With HSE12s, we obtain for Cu2GeS2Te (Imm2) (ε_[010] = +2%, uniaxial) a calculated lowest direct bandgap of 1.367 eV.